First-principles data

cubic BaPbO3 in No. 221 by AM05 → density of states within about 0.2 eV of the Fermi energy 0.402 states/eV per atom
Au2Ga2SSe3 in P3m1 by PBE+D3(BJ) → density of states within about 0.2 eV of the Fermi energy 0.410 states/eV per atom
ordered W0.5Mo0.5N in No. 156, +2.25% uniaxial strain along [0001] by r²SCAN → density of states within about 0.2 eV of the Fermi energy 0.650 states/eV per atom, elastic strain energy 8.547 meV/atom, σ_uniaxial (tensile > 0) 10.62 GPa
SrPd2Sb2 in No. 129, on the lattice of LaPd2Sb2 by GGA-PBEsol → density of states within about 0.2 eV of the Fermi energy 0.465 states/eV per atom
Al2Ga2SbBi3 in No. 6 by GGA-PBEsol (remark: doubtful) → density of states within about 0.2 eV of the Fermi energy 0.309 states/eV per atom
Ni2Cu3 in No. 12, -0.75% biaxial strain in the (100) plane by LDA (VWN) (remark: doubtful) → density of states within about 0.2 eV of the Fermi energy 0.714 states/eV per atom
TaW2 in No. 139 by PBE+SOC → density of states within about 0.2 eV of the Fermi energy 0.413 states/eV per atom, mean Fermi velocity ⟨vF⟩ 7.628 10⁵ m/s
PdNiZn2 in No. 123 by r²SCAN → density of states within about 0.2 eV of the Fermi energy 0.399 states/eV per atom, mean Fermi velocity ⟨vF⟩ 6.178 10⁵ m/s
Ge2SbGaTe5 in P3m1, -1.2% biaxial strain in the (0001) plane by rev-vdW-DF2 → density of states within about 0.2 eV of the Fermi energy 0.327 states/eV per atom, elastic strain energy 1.874 meV/atom, mean in-plane stress σ∥ (positive = tensile) -0.866 GPa
CaHgBi in No. 216, on the lattice of CaAuBi by PBE+D3 → density of states within about 0.2 eV of the Fermi energy 0.593 states/eV per atom, mean Fermi velocity ⟨vF⟩ 5.663 10⁵ m/s
Au5Cu in No. 155 by PBE+D3(BJ) → density of states within about 0.2 eV of the Fermi energy 0.319 states/eV per atom
La2RuGaO6 in No. 123 by r²SCAN → density of states within about 0.2 eV of the Fermi energy 0.172 states/eV per atom, spin polarisation near the Fermi level -90.72 %, largest local spin magnetic moment μ_spin 0.762 μB